DFT results

According to DFT (r2SCAN), Ti at the fcc Al Σ5 (310)[001] symmetric tilt GB (Al substitutional site, 3.0 Å off the boundary plane, 1 solute/1.01 nm²) (remark: this method missed its lab check; may depend on the cell's size) has a ΔE_seg (bulk Al substitutional reference, negative = exothermic segregation) of 0.02 eV.
According to B2GP-PLYP-D3(BJ)//ωB97X-D3(BJ), gaseous CoF2Cl (name: chlorodifluorocobalt) (remark: not checked against measurements) has a VIE of 12.33 eV and an EA_adiab of 4.24 eV.
At the r2SCAN ΔSCF on r2SCAN+rVV10 geometries level, an N atom (bonded to 2 C and Hf, and to Ti of the surface; N-C 1.46 to 1.47 Å, N-Hf 2.20 Å, N-surface Ti 2.29 Å; one of 2 alike) of intact adsorbed Hf(NMe2)4 on clean (100)-oriented TiN surface (areal coverage of 0.86 per square nanometer) (remark: not checked against measurements) shows an initial-state N 1s CLS (ref.: N bonded to 2 C and Hf in gas-phase TDMAHf, work function Φ of the adsorbate-free surface added) of 0.80 eV.
According to DFT (PBEsol), C15 HfNi2 (Fd-3m) (r2SCAN structure) has a G/A (ballistic) across (001) of 0.493 ×10¹⁵ S/m², a G/A (ballistic) across (110) of 0.511 ×10¹⁵ S/m² and a G/A (ballistic) across (111) of 0.527 ×10¹⁵ S/m².